Cs2CuF4 (I4/mmm): theory against experiment

### Lattice constant c
| source | value | notes |
|---|---|---|
| GGA-PBE | 14.53 Å | calculated |
| r²SCAN | 14.14 Å | calculated |
| GGA-PBEsol | 14.18 Å | calculated |
| lab | 14.03 Å | K2NiF4 type |

### Lattice constant a
| source | value | notes |
|---|---|---|
| r²SCAN | 4.321 Å | calculated |
| GGA-PBE | 4.387 Å | calculated |
| GGA-PBEsol | 4.268 Å | calculated |
| lab | 4.408 Å | K2NiF4 type |
| lab | 4.403 Å | K2NiF4 type, diffraction |